crystal  symmetry  system  theory  remark  result
1T-HfS2  P-3m1  Co on Hf's site  r2SCAN+rVV10  -  cobalt Bader net charge at a total defect charge of 0 0.98 e; cobalt Bader net charge at a total defect charge of -1 0.88 e
hexagonal BN  -  point defect Be_B, at the measured lattice, charge 0, spin 1/2, about C2v symmetry, nucleus: B with 3 N at 1.41 to 1.47 Å, 3.95 Å from the atom with the most spin, mean of 2 alike  HSE  in a test radical the isotropic part was over 25% off the all-electron value  A(¹¹B) principal value (smallest in magnitude) -2.98 MHz; intermediate-magnitude principal value of A(¹¹B) -4.01 MHz; boron-11 HFC principal value (largest in magnitude) -5.87 MHz; core spin-polarisation contribution to the ¹¹B Fermi contact term 0.95 MHz
initially adsorbate-free GaAs(110) slab with Cl added at an areal density of 8.9 nm⁻²  -  recoil ejection of GaCl3 from the surface, 0.6829 eV center-of-mass recoil of GaCl3 along the outward normal, with its Ga atom 1.78 Å below the highest atom and 1 Ga-Cl bond to the substrate, cell area 1.35 nm², T = 0 K, one trajectory  r2SCAN molecular dynamics  -  atomic-sphere magnetic moment of the GaCl3 group at t = 60.88 fs 0.00 μ_B; atomic-sphere magnetic moment of the GaCl3 group at t = 136.79 fs 0.00 μ_B; atomic-sphere magnetic moment of the GaCl3 group at t = 226.1 fs 0.00 μ_B; atomic-sphere magnetic moment of the GaCl3 group at t = 333.27 fs 0.00 μ_B; atomic-sphere magnetic moment of the GaCl3 group at t = 471.7 fs 0.00 μ_B
4H-SiC  -  point defect Pd_Si, 4H polytype, charge -1, spin 3/2, on the hexagonal site of Si, about C3v symmetry, nucleus: C with 4 Si at 1.87 to 1.89 Å, 4.77 Å from the atom with the most spin, mean of 6 alike  DD-PBE0 on HSE06 geometries  -  ¹³C Fermi contact term a 5.09 MHz; b(¹³C) (where A∥ = a + 2b) 1.16 MHz; net spin within the atom's Voronoi cell 0.029 electrons
gaseous Al(CH2SiMe3)Cl2  -  name: dichloro(trimethylsilylmethyl)aluminium  CCSD(T)//ωB97X-D3(BJ)  -  IE_v 10.09 eV
wurtzite AlN  P6_3mc  (Ti_Al + Hf_Al) complex, charge -1, spin 3/2, about C1 symmetry, nucleus: Hf with 4 N at 2.02 to 2.15 Å, part of the defect, 2.75 Å from the atom with the most spin  HSE  hardly checked against measurements for such a metal; the ground state is unsure; the orbital term is left out, and may be large; the isotropic part lacks core polarization  A_iso(¹⁷⁷Hf) 53.8 MHz; dipolar ¹⁷⁷Hf hyperfine coupling constant T (A∥ = a_iso + 2T) 9.44 MHz
ordered Hf0.5Zr0.5O2  Pc  (V_Zr + W_Hf) complex, polar o-phase, (001) planes stacked Hf/Zr/Hf/Zr, q = 0  r²SCAN  such values missed their lab check, which had only other elements  defect-induced change in the 3d binding energy of one zirconium atom 3.1 Å from the center of the defect (initial-state model, relative to the perfect crystal) 0.27 eV; defect-induced change in the 4f binding energy of one hafnium atom 3.8 Å from the center of the defect (initial-state model, relative to the perfect crystal) -0.18 eV
amorphous Ga-Zn mixed oxide with a molar Ga-to-Zn ratio of 2:1  -  Ga atom (bonded to 4 O; 3.16 Å from the defect) at interstitial H (charge -1; as H on metal; nearest metals Zn at 1.7 Å, Ga at 1.7 Å, Ga at 3.2 Å, Ga at 3.3 Å and Ga at 3.4 Å)  r²SCAN  such values missed their lab check; a learned potential made the glass; usually not the lowest form at this charge; includes a lasting rearrangement of the glass  C_Q (e²qQ/h) of ⁷¹Ga -11.2 MHz; asymmetry η_Q of the quadrupole coupling tensor 0.59
HfO2 film on the Si(001) substrate  -  O atom (bonded to 3 Hf at 2.00 to 2.12 Å; 2.6 Å from the defect's centre; 3.8 Å into the amorphous HfO2 from the interface) at an O vacancy (charge 0; 3.2 Å into the amorphous HfO2 from the interface) in a stack  PBEsol ΔSCF on HSE06 geometries  atoms' shifts narrowly missed their lab check; one small model of the interface  O 1s core-level shift relative to the same atom in the defect-free structure -0.02 eV; initial-state O 1s binding energy shift relative to the same atom in the defect-free structure 0.10 eV; O 1s ΔBE, final-state part (with defect minus without, same atom) -0.12 eV
Ti-doped polar orthorhombic HfO2 (Pca2₁) with Ti on 12.5% of cation sites  -  film constrained in plane to the (001) net of the polar phase, biaxially strained by -2%, own lowest-energy orientation, alloy modeled by one Hf28Ti4O64 SQS  r²SCAN  not checked against measurements  relative energy (polar Pca2_1 film = 0) -14.3 meV per formula unit
sinoite (Si2N2O)  -  point defect Co_Si, M_tot = 4 μ_B at q = -1, M_tot = 3 μ_B at q = -2  DD-r2SCAN  -  ΔQ (-1/-2) 1.31 amu^½ Å; maximum atomic displacement between charge states -1 and -2 0.18 Å
P_Si near the interface of HfO2/SiO2 on Si0.75Ge0.25(001) strained to Si  -  interface 1 (upper (001) face of Si0.75Ge0.25 under SiO2), 2.1 Å into Si0.75Ge0.25  TASK  one site in one model; includes a wider rearrangement of the stack; the same calculation in HSE06 missed its lab check  E(+1/0) − E_V, with E_V of Si0.75Ge0.25 0.35 eV
ordered Ga0.75Al0.25P  P-43m  point defect Li_Ga, alloy with ordered site occupancies  r2SCAN with HSE06 band edges  a further charge may be stable  highest thermodynamically stable charge state 0.00 e; lowest stable net charge -2 e
gaseous OsOCl  -  name: chlorooxoosmium  G0W0@ωB97X-D3(BJ)//ωB97X-D3(BJ)  not checked against measurements  ionisation energy of occupied level 7, counted from the highest, degenerate levels grouped 13.3 eV; ionisation energy of occupied level 8, counted from the highest, degenerate levels grouped 13.7 eV; ionisation energy of occupied level 9, counted from the highest, degenerate levels grouped 14.7 eV; ionisation energy of occupied level 10, counted from the highest, degenerate levels grouped 15.2 eV; ionisation energy of occupied level 11, counted from the highest, degenerate levels grouped 16.0 eV; ionisation energy of occupied level 12, counted from the highest, degenerate levels grouped 25.5 eV
2H-WS2 (space group P63/mmc) with Cl replacing 2.08% of the S atoms (7.7×10²⁰ cm⁻³)  -  bulk vdW solid, neutral dopant array, undoped-host lattice parameters from r2SCAN+rVV10, site point group 3m, SOC off  r2SCAN on r2SCAN+rVV10 geometries  the same calculation in HSE06 missed its lab check; another form is close in energy, and other methods may prefer it  optical effective mass along the c axis (undoped host, rigid bands, same electron concentration) 0.586 m0; optical effective mass normal to c of the undoped host at the same electron density in the rigid-band approximation 0.642 m0
orthorhombic GeSe  -  point defect P_Se  HSE  may be too deep; not checked against measurements  acceptor ionization energy (0/−) 0.05 eV; (0/−) thermodynamic transition level below the conduction band edge 1.31 eV
GaSb-I  -  (V_Sb + V_Ga) complex, charge -2, atom: Sb with 3 Ga at 2.64 Å, 2.3 Å from the defect  r²SCAN  -  ground-state Bader charge of Sb -0.21 e; Sb Bader charge variation ΔQ with respect to the perfect lattice 0.10 e
extra Ag atom in phosphosilicate glass with one P to eight Si  -  +2 charge state, Fermi level at the middle of the gap, averaged over supercells using the most stable site in each  PBEsol on r2SCAN geometries  not checked against measurements; the glass is a bond-switching model; charge or spin leaves the guest in some cells  dissolution energy relative to bulk Ag 5.14 eV; E_sol (ref. free Ag atom) 2.05 eV
Si(100)-(2×1), with one Cl on each dimer atom  -  etch step (*Si)2(*SiCl)SnCl → the surface without it + SnCl2(g) (SnCl2 leaving, with its neighbour's Cl; Sn in place of the reacting Si atom), 1.18 nm² cell  rev-vdW-DF2//r2SCAN+rVV10  r2SCAN+rVV10 missed its lab check on desorption; for the first to leave a perfect terrace; other bonds change too  reaction energy E_rxn with the separated products as the final state 3.85 eV; desorption energy of the gas-phase product 0.64 eV
Ge-substituted AlN (P63mc, Al-site dopant fraction 2.78%, dopant concentration 1.3×10²¹ cm⁻³)  -  without spin-orbit coupling, periodic arrangement of neutral dopant atoms, undoped bulk r2SCAN cell dimensions  TASK on r2SCAN geometries  not checked against measurements  computed average minority-spin in-gap impurity band energy relative to the VBM 5.29 eV; computed lower edge of the minority-spin impurity band in the gap relative to the VBM 5.03 eV; computed highest energy of the dopant-induced gap band in the minority spin channel with respect to the VBM 5.40 eV; electron filling of the in-gap impurity band (minority spin) 0.0 %; degree of localisation on Ge of the minority-spin impurity band in the gap 36 %; total projected weight on Ge's neighbors of the in-gap impurity states in the minority spin channel 47 %
tin impurity at the CSL Σ3 (111)[1-10] symmetric tilt boundary in face-centred cubic rhodium  -  1 solute atom per 0.75 nm²  RPBE  only its sign in r2SCAN was checked against measurements  ΔW_sep per solute atom (Rice-Wang), solute at the most stable site of either fracture surface, negative for embrittlement -1.18 eV
surface-hydroxylated α-Al2O3(0001) with bridge-bonded OH at an areal density of 15.3 nm⁻²  -  band of the Si-O stretch of O bonded to two Al and Si (one mode per cell) at the reacting site after the step O-H* + SiPh(OMe)3 → O-SiPh(OMe)2* + MeOH, 1.4 nm² surface cell  GGA-PBEsol  not checked against measurements; the product may have lower forms  I_IR per cell (E ⊥ surface) 150 km/mol
vacancy on the P site near the interface of Al2O3 and In-terminated InP (001)  -  InP side of interface 1 (upper cation-terminated (001) face, against Al2O3), 2.0 Å deep, coordinated by 4 In  HSE  one site in one model; a charge may be bound only by the small cell  total spin magnetization in charge state 0 1 μ_B; shortest In-In distance across the vacancy in charge state 0 2.86 Å; maximum Hirshfeld spin moment on a single atom (In), charge state 0 0.33 μ_B
a (111) superlattice of perovskite CaTiO3 and CaHfO3  -  1 and 1 cation planes in turn, stress-free, space group P21/c, pseudocubic axes a ≤ b ≤ c, single domain at 0 K and fixed strain  GGA-PBEsol  the same calculation in r2SCAN+rVV10 missed its lab check; r2SCAN+rVV10 overestimates undoped CaTiO3's permittivity  mean static dielectric constant ε_0 50.6; total (electronic + ionic) out-of-plane dielectric constant 51.2; static dielectric constant ε_0 in the a direction 56.6; static κ along the b axis 47.5; static permittivity ε_c 47.5